In2 Si2 Y1 (space group I4/mmm, #139)
functional: DFT (r2SCAN)
c-axis resistivity–mean free path product: 5.880 10⁻¹⁶ Ω m²

Hf1 Si1 Zr1 (space group P6$_3$/mmc, #194)
functional: DFT (r2SCAN)
c-axis resistivity–mean free path product: 20.25 10⁻¹⁶ Ω m²

Ti2VC2 (space group R-3m)
functional: DFT (r2SCAN)
c-axis resistivity–mean free path product: 13.75 10⁻¹⁶ Ω m²

Cu1 Ga2 Pd1 Ti2 (space group P$\bar{6}$m2, #187)
functional: DFT (r2SCAN)
c-axis resistivity–mean free path product: 4.458 10⁻¹⁶ Ω m²

TiRhGe (space group P63/mmc)
functional: DFT (r2SCAN)
c-axis resistivity–mean free path product: 4.311 10⁻¹⁶ Ω m²

Ge1 Sn1 Sr1 Zn2 (space group I4mm, #107)
functional: DFT (r2SCAN)
c-axis resistivity–mean free path product: 40.40 10⁻¹⁶ Ω m²

Ag1 La1 Sn1 (space group P6$_3$/mmc, #194), on the lattice of MgLaSn
functional: DFT (PBEsol)
c-axis resistivity–mean free path product: 14.86 10⁻¹⁶ Ω m²

Ag1 Ba1 Ga1 Ge2 (space group I$\bar{4}$m2, #119)
functional: DFT (r2SCAN)
c-axis resistivity–mean free path product: 37.96 10⁻¹⁶ Ω m²

MgSc3Ir2 (space group P4/mmm)
functional: DFT (r2SCAN)
c-axis resistivity–mean free path product: 13.79 10⁻¹⁶ Ω m²

Au1 In2 (space group P4/mmm, #123)
functional: DFT (r2SCAN)
c-axis resistivity–mean free path product: 13.62 10⁻¹⁶ Ω m²

Lu3 S2 Se1 (space group P$\bar{3}$m1, #164)
functional: DFT (r2SCAN)
c-axis resistivity–mean free path product: 13.91 10⁻¹⁶ Ω m²

Au1 La1 Si1 (space group P6$_3$/mmc, #194)
functional: DFT (r2SCAN)
c-axis resistivity–mean free path product: 77.59 10⁻¹⁶ Ω m²